Relaxed structures from a DFT study of these cases:
- a Se vacancy with added 2 H near the interface of amorphous Al2O3 on monolayer WSe2
- a Se vacancy near the interface of amorphous Al2O3 on monolayer WSe2

They can include metastable forms and reference structures, such as a clean host or a free molecule. Learned potentials proposed many of the starting structures, and made any amorphous part.

A periodic cell (Al64H10O100Se31W16, charge -4), relaxed in r2SCAN+rVV10:
221
Lattice="13.1978 0 0 0 11.4296 0 0 0 19.3007" pbc="T T T"
Se 7.645 6.368 1.391
Se 4.28 0.659 1.54
Se 12.537 9.21 1.55
Se 0.977 0.67 1.604
Se 7.557 0.715 1.566
Se 10.857 0.67 1.594
Se 2.621 3.523 1.596
Se 4.303 6.319 1.604
Se 0.982 6.395 1.602
Se 2.617 9.23 1.577
Se 5.95 9.231 1.582
Se 9.22 9.22 1.596
Se 9.22 3.527 1.656
Se 5.915 3.565 1.653
Se 12.533 3.608 1.657
Se 10.879 6.381 1.717
W 7.583 8.107 3.228
W 4.268 8.258 3.218
W 2.662 11.148 3.234
W 12.491 11.093 3.209
W 5.925 11.193 3.242
W 4.222 2.514 3.262
W 0.977 2.611 3.268
W 7.572 2.553 3.294
W 10.95 2.559 3.257
W 2.59 5.408 3.275
W 12.599 5.444 3.331
W 9.092 5.463 3.29
W 6.138 5.568 3.254
W 0.961 8.293 3.268
W 10.915 8.342 3.273
W 9.182 11.192 3.27
H 11.581 1.076 4.15
H 10.098 0.298 4.588
Se 5.923 9.213 4.849
Se 0.939 0.642 4.873
Se 2.627 3.51 4.939
Se 9.266 3.464 4.943
Se 5.893 3.579 4.894
Se 4.317 6.349 4.886
Se 10.855 6.402 4.92
Se 2.654 9.232 4.891
Se 9.181 9.231 4.881
Se 4.276 0.644 4.954
Se 7.56 0.664 4.955
Se 12.53 3.492 4.989
Se 1.02 6.42 4.987
Se 12.5 9.312 4.972
Se 7.625 6.412 5.111
H 1.698 10.924 6.924
H 1.307 7.356 7.001
H 7.294 9.062 7.076
H 9.44 6.165 7.271
O 12.313 0.647 7.673
O 6.908 9.613 7.778
O 9.674 10.411 7.771
O 1.473 10.562 7.8
O 1.338 2.382 7.944
O 9.384 5.491 7.959
O 1.239 7.609 7.96
Al 10.609 0.528 8.102
O 4.152 7.608 8.11
O 6.783 6.179 8.19
O 9.082 1.249 8.263
O 6.96 3.493 8.332
Al 8.012 11.049 8.345
O 4.214 2.025 8.415
Al 12.912 2.238 8.428
O 11.522 3.21 8.417
Al 5.294 9.023 8.421
O 12.074 9.011 8.363
O 6.66 0.748 8.476
O 4.269 4.846 8.537
O 11.994 5.982 8.453
Al 12.983 10.591 8.513
O 4.233 10.418 8.631
Al 5.267 3.42 8.654
Al 12.795 7.417 8.709
Al 10.806 4.75 8.834
Al 7.868 5.019 8.819
Al 5.273 6.396 8.873
Al 5.037 0.541 9.001
Al 2.648 7.401 9.006
Al 10.508 9.524 9.016
Al 2.544 2.099 9.078
Al 8.061 2.348 9.092
Al 2.421 10.37 9.333
O 9.182 3.74 9.546
O 11.306 11.096 9.655
O 5.877 8.14 9.799
O 2.256 5.943 9.908
O 9.702 8.307 9.891
O 2.638 0.561 10.021
O 0.67 10.171 10.002
O 8.27 10.58 10.102
O 13.095 1.804 10.231
Al 3.545 4.69 10.219
O 2.813 8.756 10.181
O 2.398 3.265 10.448
O 5.17 3.498 10.517
O 0.043 7.503 10.474
O 7.677 1.851 10.729
O 7.516 5.095 10.693
O 10.52 5.548 10.683
O 4.863 6.028 10.652
O 5.033 0.722 10.751
Al 11.893 0.767 11.124
Al 0.917 6.048 11.121
Al 8.418 9.036 11.085
Al 9.116 4.442 11.243
O 13.16 4.524 11.259
Al 10.586 7.316 11.277
Al 13.105 9.278 11.351
Al 8.475 0.355 11.457
Al 0.819 2.875 11.48
Al 5.653 7.708 11.459
Al 6.075 1.885 11.602
Al 5.955 4.808 11.599
Al 3.447 0.682 11.663
O 10.175 0.966 11.655
O 11.387 8.907 11.737
O 8.968 7.529 11.961
Al 2.915 8.768 11.966
O 6.791 8.99 12.011
O 10.353 3.517 12.169
Al 11.616 4.787 12.163
O 12.575 10.894 12.228
O 3.543 10.428 12.399
O 1.879 6.253 12.524
O 1.239 8.932 12.534
O 8.98 10.143 12.477
O 6.979 0.466 12.596
O 1.808 1.039 12.56
O 4.276 7.859 12.604
O 12.48 1.901 12.656
O 6.503 3.359 12.668
O 6.338 6.425 12.652
O 11.557 6.534 12.662
O 4.23 1.948 12.811
O 4.405 4.841 13.026
O 1.704 3.504 13.053
Al 8.001 6.807 13.148
Al 10.73 10.042 13.075
Al 10.509 1.964 13.204
O 8.663 5.182 13.159
Al 0.251 0.553 13.47
Al 7.269 9.733 13.581
O 8.65 2.262 13.745
Al 2.537 5.154 13.717
O 12.136 4.355 13.822
Al 4.883 6.549 13.789
Al 2.666 2.014 13.899
Al 5.145 3.288 13.928
O 10.72 0.12 14.052
Al 8.004 3.874 14.095
Al 3.864 10.436 14.138
Al 7.456 1.063 14.181
Al 11.695 7.117 14.297
O 7.795 8.102 14.335
Al 1.096 9.008 14.28
Al 0.391 3.588 14.361
O 10.858 8.737 14.39
O 5.493 10.017 14.622
O 0.415 10.591 14.69
O 3.452 6.269 14.821
O 2.796 9.158 14.841
O 7.854 10.905 14.795
O 3.268 0.516 14.876
O 0.888 1.917 14.852
O 10.893 2.376 14.95
O 3.593 3.263 14.948
O 6.459 4.366 14.89
O 0.105 7.694 14.936
O 6.071 1.862 14.952
O 1.333 4.925 15.048
Al 11.127 4.101 15.312
O 5.718 7.052 15.428
O 10.955 5.971 15.46
Al 10.574 0.723 15.734
O 9.196 4.185 15.762
Al 7.447 7.709 16.061
Al 10.473 9.016 16.141
O 12.691 3.659 16.23
O 8.824 1.265 16.32
Al 4.289 6.496 16.332
Al 5.683 10.196 16.409
O 12.2 0.604 16.492
O 9.311 7.773 16.52
Al 0.125 10.643 16.53
Al 6.499 4.748 16.599
Al 9.505 6.001 16.634
O 9.855 10.561 16.559
Al 8.152 10.961 16.551
Al 3.151 0.565 16.655
Al 6.001 1.813 16.729
Al 0.289 1.937 16.692
Al 3.514 3.511 16.711
Al 0.784 4.833 16.719
Al 2.942 9.021 16.675
O 7.642 6.048 16.8
Al 0.108 7.862 16.785
O 7.102 9.275 16.813
O 12.071 9.128 16.87
Al 8.858 2.866 16.991
O 4.716 4.851 16.98
O 1.257 9.23 16.978
O 3.994 10.434 16.958
O 6.511 0.198 17.082
O 1.453 0.52 17.05
O 4.253 1.924 17.157
O 7.063 3.164 17.272
O 1.871 3.523 17.262
O 0.408 6.33 17.427
O 3.66 7.665 17.356
O 10.258 2.811 18.002
O 10.219 5.37 18.067
H 10.408 3.738 18.313
O 12.788 2.119 18.393
H 11.794 2.256 18.352
H 10.342 5.879 18.884
H 13.12 2.703 19.106

A periodic cell (Al64H10O100Se31W16, charge -2), relaxed in r2SCAN+rVV10:
221
Lattice="13.1978 0 0 0 11.4296 0 0 0 19.3007" pbc="T T T"
Se 6.032 9.308 1.546
Se 9.333 9.278 1.533
Se 11.001 0.735 1.587
Se 1.129 0.764 1.562
Se 4.387 0.751 1.558
Se 7.684 0.768 1.555
Se 2.712 3.604 1.597
Se 6.02 3.599 1.587
Se 9.295 3.625 1.619
Se 1.056 6.437 1.63
Se 4.372 6.429 1.566
Se 7.694 6.43 1.59
Se 2.707 9.303 1.566
Se 12.616 9.281 1.56
Se 12.6 3.615 1.696
Se 10.986 6.447 1.676
W 4.373 8.342 3.207
W 7.692 8.356 3.216
W 2.75 11.22 3.229
W 6.035 11.225 3.208
W 9.338 11.183 3.185
W 12.696 11.221 3.228
W 1.099 2.628 3.283
W 4.367 2.65 3.251
W 10.884 2.615 3.259
W 7.67 2.665 3.259
W 2.738 5.5 3.268
W 6.021 5.503 3.253
W 9.312 5.485 3.301
W 12.626 5.493 3.331
W 1.06 8.366 3.257
W 10.956 8.382 3.26
H 10.236 1.102 4.162
H 11.785 0.518 4.455
Se 6.014 9.309 4.846
Se 1.107 0.724 4.909
Se 4.404 0.732 4.901
Se 7.716 0.705 4.886
Se 12.568 3.498 4.947
Se 2.734 3.596 4.943
Se 6.013 3.596 4.923
Se 1.094 6.462 4.94
Se 4.389 6.465 4.911
Se 7.662 6.479 4.924
Se 2.749 9.305 4.886
Se 9.332 9.358 4.904
Se 12.604 9.357 4.923
Se 9.309 3.556 4.984
Se 10.961 6.481 4.954
H 1.294 7.396 7.014
H 1.657 11.003 6.981
H 9.442 6.222 7.336
H 7.378 8.667 7.613
O 12.258 0.633 7.66
O 6.88 9.477 7.817
O 9.627 10.373 7.784
O 1.417 10.548 7.803
O 1.304 2.334 7.923
O 9.358 5.481 7.942
O 1.215 7.618 7.967
Al 10.557 0.493 8.113
O 6.761 6.181 8.142
O 4.119 7.564 8.111
O 9.028 1.222 8.248
O 6.952 3.462 8.33
O 12.034 9.003 8.35
O 6.562 0.605 8.371
O 4.18 1.99 8.405
Al 12.875 2.222 8.429
O 11.509 3.226 8.387
O 11.956 6 8.399
Al 7.954 10.987 8.356
O 4.274 4.794 8.535
Al 5.236 8.986 8.472
Al 12.931 10.589 8.534
O 4.161 10.368 8.614
Al 5.259 3.359 8.688
Al 12.765 7.418 8.716
Al 10.796 4.758 8.836
Al 7.837 5.019 8.809
Al 5.255 6.358 8.88
Al 4.976 0.485 8.989
Al 2.619 7.372 9.021
Al 10.474 9.501 9.04
Al 2.507 2.067 9.072
Al 8.109 2.378 9.11
Al 2.366 10.334 9.345
O 9.183 3.753 9.545
O 11.274 11.078 9.654
O 5.837 8.071 9.816
O 2.216 5.901 9.884
O 9.656 8.269 9.883
O 2.603 0.529 10.013
O 0.629 10.138 10.005
O 8.244 10.547 10.106
O 13.06 1.778 10.22
Al 3.506 4.657 10.207
O 2.779 8.721 10.191
O 2.369 3.233 10.437
O 5.163 3.44 10.529
O 0.013 7.476 10.472
O 4.999 0.676 10.737
O 7.631 1.807 10.684
O 7.482 5.082 10.669
O 10.511 5.545 10.668
O 4.82 5.974 10.651
Al 11.861 0.754 11.135
Al 0.891 6.019 11.118
Al 8.394 9.01 11.101
Al 9.101 4.465 11.248
O 13.137 4.497 11.254
Al 10.566 7.297 11.281
Al 13.073 9.255 11.362
Al 8.443 0.33 11.454
Al 0.79 2.842 11.485
Al 5.625 7.68 11.484
O 10.139 0.954 11.648
Al 6.035 1.854 11.579
Al 5.92 4.783 11.594
Al 3.415 0.645 11.658
O 11.349 8.893 11.718
O 8.949 7.502 11.969
Al 2.879 8.72 11.981
O 6.766 8.962 12.016
O 10.326 3.506 12.156
Al 11.601 4.764 12.166
O 12.542 10.872 12.23
O 3.505 10.392 12.396
O 1.774 1.022 12.55
O 1.872 6.236 12.505
O 1.202 8.903 12.539
O 8.952 10.122 12.481
O 6.949 0.458 12.581
O 12.452 1.881 12.645
O 4.251 7.825 12.619
O 6.493 3.336 12.662
O 6.315 6.392 12.651
O 11.54 6.513 12.659
O 4.207 1.921 12.798
O 4.385 4.806 13.021
O 1.677 3.483 13.053
O 8.63 5.149 13.131
Al 10.702 10.023 13.075
Al 10.478 1.952 13.204
Al 7.978 6.782 13.153
Al 0.217 0.531 13.471
Al 7.236 9.694 13.593
O 8.624 2.235 13.744
Al 2.509 5.133 13.713
O 12.108 4.329 13.822
Al 4.864 6.511 13.799
Al 2.634 1.99 13.891
Al 5.102 3.255 13.919
O 10.695 0.103 14.046
Al 7.897 3.823 13.986
Al 3.835 10.407 14.132
Al 7.427 1.032 14.17
Al 11.68 7.096 14.296
O 7.769 8.069 14.343
Al 1.068 8.989 14.284
Al 0.364 3.57 14.363
O 10.84 8.716 14.385
O 5.465 9.988 14.619
O 0.386 10.571 14.695
O 0.851 1.893 14.85
O 3.431 6.233 14.826
O 2.768 9.13 14.842
O 7.82 10.879 14.791
O 3.236 0.49 14.865
O 6.044 1.841 14.937
O 3.559 3.232 14.945
O 6.425 4.349 14.872
O 0.087 7.67 14.941
O 10.867 2.354 14.956
O 1.302 4.912 15.044
Al 11.098 4.086 15.313
O 5.697 7.02 15.436
O 10.951 5.962 15.468
Al 10.543 0.694 15.728
O 9.212 4.188 15.807
Al 7.424 7.679 16.073
Al 10.447 8.984 16.136
O 12.67 3.638 16.236
O 8.803 1.237 16.319
Al 4.264 6.47 16.338
Al 5.654 10.175 16.403
O 12.161 0.573 16.506
O 9.286 7.74 16.528
Al 0.094 10.615 16.529
Al 8.125 10.937 16.544
Al 3.117 0.545 16.641
Al 6.48 4.724 16.579
Al 9.487 5.962 16.631
O 9.825 10.528 16.555
Al 5.973 1.791 16.711
Al 0.234 1.906 16.678
Al 3.491 3.494 16.707
Al 0.762 4.822 16.717
Al 2.916 8.995 16.67
O 7.613 6.022 16.829
Al 0.083 7.836 16.781
O 7.071 9.25 16.82
O 12.043 9.1 16.878
Al 8.838 2.843 16.97
O 4.701 4.826 16.986
O 1.232 9.207 16.991
O 3.964 10.414 16.96
O 6.484 0.177 17.081
O 1.419 0.508 17.056
O 4.225 1.901 17.154
O 7.038 3.138 17.259
O 1.863 3.544 17.291
O 3.635 7.642 17.365
O 0.374 6.31 17.45
O 10.19 2.789 18.058
O 10.19 5.362 18.096
H 11.74 2.259 18.34
H 10.349 3.729 18.329
O 12.739 2.119 18.396
H 10.494 5.94 18.805
H 13.069 2.78 19.033

A periodic cell (Al64H10O100Se31W16, charge -2), relaxed in r2SCAN+rVV10:
221
Lattice="13.1978 0 0 0 11.4296 0 0 0 19.3007" pbc="T T T"
Se 7.733 0.765 1.534
Se 6.112 9.294 1.543
Se 9.419 9.271 1.532
Se 4.458 0.745 1.554
Se 11.051 0.735 1.562
Se 1.201 0.762 1.556
Se 2.81 3.605 1.586
Se 6.113 3.594 1.589
Se 1.141 6.43 1.633
Se 4.462 6.422 1.567
Se 7.788 6.411 1.594
Se 2.788 9.296 1.559
Se 12.706 9.284 1.553
Se 9.406 3.584 1.659
Se 12.694 3.61 1.707
Se 11.069 6.43 1.673
W 4.456 2.649 3.248
W 4.453 8.335 3.204
W 7.775 8.345 3.214
W 2.822 11.21 3.218
W 6.106 11.214 3.204
W 9.374 11.206 3.18
W 12.739 11.227 3.183
W 1.203 2.639 3.274
W 7.738 2.628 3.267
W 11.039 2.565 3.299
W 2.829 5.494 3.268
W 6.111 5.496 3.256
W 9.403 5.469 3.308
W 12.71 5.491 3.334
W 1.141 8.366 3.252
W 11.056 8.372 3.254
H 10.258 0.932 4.223
H 11.862 0.996 4.212
Se 6.095 9.297 4.841
Se 1.162 0.713 4.888
Se 4.469 0.725 4.894
Se 7.762 0.695 4.897
Se 2.828 3.591 4.944
Se 6.098 3.589 4.927
Se 1.18 6.466 4.938
Se 4.477 6.461 4.912
Se 7.752 6.47 4.927
Se 2.826 9.304 4.882
Se 9.418 9.354 4.884
Se 12.667 9.396 4.91
Se 9.413 3.517 4.978
Se 12.694 3.518 4.97
Se 11.046 6.476 4.958
H 1.277 7.395 7.014
H 1.636 11.004 6.975
H 9.418 6.222 7.335
H 7.353 8.657 7.639
O 12.234 0.634 7.656
O 6.858 9.472 7.825
O 9.599 10.375 7.783
O 1.395 10.55 7.799
O 1.282 2.334 7.922
O 9.336 5.483 7.944
O 1.192 7.62 7.967
Al 10.533 0.495 8.111
O 6.74 6.187 8.142
O 4.096 7.564 8.111
O 9.004 1.224 8.253
O 6.932 3.465 8.335
O 12.01 9.004 8.344
O 6.534 0.6 8.361
O 4.158 1.993 8.405
Al 12.852 2.223 8.425
O 11.486 3.228 8.383
O 11.935 6 8.403
Al 7.928 10.988 8.359
O 4.254 4.795 8.536
Al 5.211 8.988 8.476
Al 12.908 10.59 8.527
O 4.135 10.369 8.614
Al 5.239 3.359 8.691
Al 12.742 7.42 8.714
Al 10.774 4.759 8.837
Al 7.815 5.024 8.811
Al 5.232 6.359 8.881
Al 4.952 0.486 8.987
Al 2.596 7.374 9.021
Al 10.451 9.504 9.037
Al 2.484 2.069 9.071
Al 8.094 2.386 9.115
Al 2.342 10.336 9.342
O 9.164 3.759 9.55
O 11.25 11.08 9.651
O 5.811 8.071 9.818
O 2.193 5.903 9.884
O 9.634 8.274 9.883
O 2.579 0.531 10.012
O 0.604 10.14 10.001
O 8.219 10.55 10.109
O 13.035 1.782 10.218
Al 3.484 4.659 10.208
O 2.755 8.723 10.191
O 2.346 3.235 10.437
O 5.141 3.441 10.53
O 13.187 7.479 10.471
O 4.977 0.678 10.736
O 7.606 1.809 10.683
O 7.459 5.087 10.67
O 10.489 5.55 10.67
O 4.798 5.975 10.652
Al 11.837 0.757 11.132
Al 0.868 6.023 11.117
Al 8.372 9.014 11.103
Al 9.078 4.472 11.254
O 13.114 4.5 11.254
Al 10.544 7.301 11.283
Al 13.05 9.26 11.361
Al 8.419 0.333 11.455
Al 0.767 2.845 11.483
Al 5.602 7.682 11.486
O 10.116 0.959 11.647
Al 6.01 1.858 11.58
Al 5.898 4.785 11.597
Al 3.392 0.647 11.657
O 11.327 8.897 11.719
O 8.927 7.507 11.97
Al 2.855 8.722 11.981
O 6.743 8.964 12.016
O 10.304 3.511 12.159
Al 11.579 4.769 12.166
O 12.52 10.876 12.228
O 3.481 10.394 12.395
O 1.752 1.025 12.549
O 1.849 6.241 12.505
O 1.178 8.906 12.539
O 8.929 10.126 12.482
O 6.925 0.46 12.582
O 12.43 1.885 12.644
O 4.228 7.827 12.62
O 6.47 3.339 12.663
O 6.291 6.395 12.652
O 11.518 6.518 12.662
O 4.185 1.923 12.798
O 4.361 4.809 13.023
O 1.654 3.487 13.052
O 8.607 5.155 13.131
Al 10.678 10.026 13.076
Al 10.455 1.956 13.203
Al 7.954 6.787 13.153
Al 0.195 0.535 13.47
Al 7.211 9.7 13.592
O 8.601 2.239 13.742
Al 2.486 5.137 13.712
O 12.086 4.334 13.823
Al 4.84 6.514 13.8
Al 2.613 1.994 13.889
Al 5.082 3.259 13.92
O 10.672 0.107 14.046
Al 7.887 3.832 14.002
Al 3.811 10.41 14.131
Al 7.404 1.037 14.17
Al 11.655 7.099 14.299
O 7.744 8.074 14.344
Al 1.043 8.992 14.284
Al 0.342 3.573 14.362
O 10.816 8.719 14.387
O 5.441 9.991 14.619
O 0.361 10.574 14.694
O 0.828 1.897 14.849
O 3.406 6.237 14.827
O 2.744 9.134 14.842
O 7.796 10.882 14.79
O 3.212 0.493 14.864
O 6.021 1.844 14.938
O 3.538 3.235 14.945
O 6.402 4.353 14.873
O 0.062 7.674 14.943
O 10.843 2.359 14.955
O 1.279 4.915 15.044
Al 11.075 4.089 15.312
O 5.672 7.024 15.438
O 10.924 5.963 15.47
Al 10.52 0.699 15.727
O 9.177 4.19 15.793
Al 7.398 7.684 16.073
Al 10.422 8.989 16.137
O 12.646 3.642 16.236
O 8.776 1.24 16.314
Al 4.238 6.474 16.339
Al 5.63 10.179 16.402
O 12.137 0.577 16.506
O 9.261 7.745 16.528
Al 0.07 10.619 16.528
Al 8.1 10.941 16.543
Al 3.093 0.548 16.64
Al 6.454 4.729 16.58
Al 9.46 5.968 16.631
O 9.8 10.533 16.557
Al 5.948 1.794 16.711
Al 0.213 1.911 16.677
Al 3.466 3.497 16.707
Al 0.738 4.826 16.717
Al 2.891 8.998 16.67
O 7.588 6.027 16.83
Al 0.059 7.841 16.783
O 7.046 9.254 16.821
O 12.018 9.104 16.879
Al 8.81 2.847 16.964
O 4.675 4.83 16.987
O 1.207 9.212 16.991
O 3.94 10.417 16.96
O 6.46 0.181 17.082
O 1.395 0.511 17.054
O 4.2 1.903 17.155
O 7.012 3.142 17.259
O 1.837 3.545 17.29
O 3.608 7.644 17.366
O 0.347 6.313 17.451
O 10.166 2.794 18.043
O 10.155 5.365 18.098
H 11.721 2.262 18.34
H 10.322 3.73 18.326
O 12.718 2.124 18.395
H 10.479 5.94 18.8
H 13.05 2.783 19.035

A periodic cell (Al64H10O100Se31W16, charge -1, net moment 1 μB), relaxed in r2SCAN+rVV10:
221
Lattice="13.1978 0 0 0 11.4296 0 0 0 19.3007" pbc="T T T"
Se 1.19 0.962 1.523
Se 4.442 0.957 1.525
Se 7.722 0.981 1.498
Se 6.071 3.817 1.545
Se 4.437 6.637 1.53
Se 7.761 6.651 1.549
Se 2.781 9.506 1.522
Se 6.099 9.518 1.509
Se 9.405 9.527 1.52
Se 12.691 9.475 1.51
Se 11.056 0.932 1.555
Se 2.768 3.8 1.562
Se 9.355 3.834 1.583
Se 12.656 3.816 1.635
Se 1.123 6.631 1.583
Se 11.042 6.659 1.615
W 6.097 0.007 3.176
W 9.357 0.051 3.158
W 1.143 2.822 3.245
W 10.945 2.812 3.217
W 4.428 2.855 3.215
W 7.711 2.862 3.215
W 2.801 5.697 3.227
W 6.091 5.718 3.215
W 1.135 8.562 3.208
W 4.442 8.553 3.17
W 7.754 8.575 3.181
W 11.053 8.59 3.223
W 2.806 11.42 3.192
W 12.765 11.391 3.176
W 9.378 5.706 3.259
W 12.676 5.697 3.279
H 10.267 1.338 4.161
H 11.819 0.573 4.436
Se 2.814 9.505 4.849
Se 6.083 9.525 4.816
Se 9.401 9.594 4.833
Se 1.156 0.915 4.874
Se 4.454 0.936 4.863
Se 7.739 0.948 4.873
Se 12.624 3.709 4.904
Se 2.786 3.792 4.903
Se 6.071 3.813 4.885
Se 9.358 3.765 4.926
Se 1.153 6.658 4.886
Se 4.452 6.671 4.87
Se 7.73 6.697 4.889
Se 11.026 6.688 4.92
Se 12.693 9.543 4.879
H 1.291 7.404 7.029
H 1.639 10.996 7.018
H 9.415 6.204 7.386
O 12.217 0.576 7.668
H 7.341 8.518 7.734
O 6.856 9.356 7.833
O 9.592 10.293 7.805
O 1.385 10.502 7.81
O 1.278 2.26 7.929
O 9.333 5.429 7.947
O 1.201 7.577 7.989
Al 10.52 0.415 8.136
O 6.738 6.122 8.144
O 4.095 7.493 8.129
O 6.511 0.48 8.333
O 8.992 1.149 8.252
O 6.936 3.391 8.337
O 12.011 8.947 8.344
O 4.157 1.923 8.413
Al 12.847 2.164 8.442
O 11.499 3.191 8.374
O 11.925 5.963 8.385
Al 7.915 10.89 8.379
O 4.259 4.722 8.547
Al 5.204 8.917 8.504
Al 12.9 10.537 8.547
O 4.119 10.293 8.62
Al 5.242 3.285 8.709
Al 12.748 7.367 8.728
Al 10.781 4.714 8.841
Al 7.814 4.96 8.817
Al 5.234 6.289 8.899
Al 4.942 0.409 8.992
Al 2.599 7.308 9.047
Al 2.482 2 9.082
Al 8.113 2.329 9.123
Al 10.454 9.428 9.059
Al 2.335 10.267 9.36
O 9.173 3.7 9.55
O 11.247 11.011 9.666
O 5.81 7.998 9.841
O 2.188 5.832 9.893
O 9.627 8.197 9.894
O 2.575 0.463 10.024
O 0.601 10.071 10.011
O 8.212 10.475 10.125
O 13.029 1.716 10.227
Al 3.479 4.59 10.216
O 2.757 8.657 10.214
O 2.346 3.165 10.447
O 5.148 3.366 10.543
O 13.19 7.412 10.481
O 4.973 0.607 10.739
O 7.601 1.736 10.675
O 7.46 5.017 10.675
O 10.498 5.487 10.673
O 4.792 5.902 10.666
Al 11.834 0.695 11.15
Al 0.87 5.957 11.134
Al 8.375 8.944 11.126
Al 9.086 4.414 11.256
O 13.12 4.433 11.267
Al 10.549 7.234 11.294
Al 13.052 9.192 11.374
Al 8.416 0.265 11.465
Al 0.769 2.774 11.501
Al 5.606 7.621 11.511
Al 6.006 1.792 11.576
Al 5.895 4.722 11.604
Al 3.39 0.58 11.668
O 10.11 0.895 11.658
O 11.326 8.834 11.716
O 8.936 7.438 11.991
Al 2.858 8.649 12.004
O 6.749 8.898 12.04
O 10.304 3.445 12.164
Al 11.585 4.699 12.177
O 12.515 10.809 12.243
O 3.48 10.329 12.412
O 1.86 6.184 12.516
O 8.931 10.063 12.498
O 6.921 0.405 12.582
O 1.746 0.968 12.558
O 4.236 7.761 12.646
O 1.178 8.845 12.553
O 12.427 1.819 12.653
O 6.471 3.272 12.67
O 6.3 6.327 12.666
O 11.532 6.452 12.665
O 4.183 1.86 12.808
O 4.368 4.742 13.038
O 1.657 3.429 13.07
O 8.611 5.083 13.137
Al 10.687 9.968 13.08
Al 10.456 1.893 13.22
Al 7.963 6.718 13.174
Al 0.19 0.473 13.483
Al 7.219 9.624 13.619
Al 2.493 5.08 13.728
O 8.6 2.173 13.77
O 12.086 4.264 13.833
Al 4.856 6.442 13.823
Al 2.611 1.932 13.902
Al 5.072 3.192 13.931
Al 7.847 3.753 13.955
O 10.678 0.047 14.055
Al 3.817 10.349 14.145
Al 7.39 0.972 14.17
Al 11.673 7.039 14.301
Al 1.048 8.937 14.296
Al 0.347 3.521 14.379
O 7.751 8.004 14.367
O 10.835 8.659 14.386
O 5.445 9.925 14.637
O 0.363 10.516 14.713
O 3.422 6.17 14.849
O 7.796 10.83 14.805
O 3.21 0.431 14.876
O 0.821 1.837 14.863
O 6.015 1.784 14.946
O 6.412 4.293 14.881
O 2.747 9.074 14.858
O 10.848 2.295 14.975
O 3.534 3.175 14.962
O 0.079 7.613 14.956
O 1.276 4.872 15.056
Al 11.076 4.031 15.325
O 10.953 5.913 15.479
O 5.697 6.94 15.473
Al 10.517 0.629 15.738
O 9.226 4.145 15.859
Al 7.422 7.614 16.105
Al 10.431 8.924 16.133
O 12.657 3.582 16.25
O 8.804 1.176 16.367
Al 4.253 6.407 16.363
Al 5.637 10.118 16.42
O 12.128 0.506 16.534
O 9.275 7.681 16.533
Al 0.069 10.552 16.545
Al 6.478 4.674 16.588
O 9.803 10.461 16.555
Al 8.107 10.882 16.558
Al 3.092 0.491 16.651
Al 5.951 1.737 16.721
Al 0.184 1.837 16.674
Al 3.479 3.448 16.725
Al 0.742 4.778 16.729
Al 9.503 5.908 16.662
Al 2.896 8.937 16.681
Al 0.057 7.781 16.788
O 7.054 9.192 16.84
O 7.626 5.955 16.886
O 12.021 9.045 16.89
Al 8.826 2.791 16.987
O 4.7 4.767 17.008
O 1.211 9.146 17.015
O 3.942 10.358 16.976
O 6.465 0.124 17.097
O 1.39 0.46 17.073
O 4.201 1.845 17.168
O 7.023 3.079 17.268
O 1.868 3.552 17.336
O 3.598 7.575 17.382
O 0.252 6.241 17.478
O 10.148 2.795 18.12
O 10.306 5.405 18.135
H 10.329 3.745 18.336
H 11.171 5.794 18.307
O 12.706 2.103 18.404
H 11.709 2.266 18.35
H 13.065 2.805 18.976
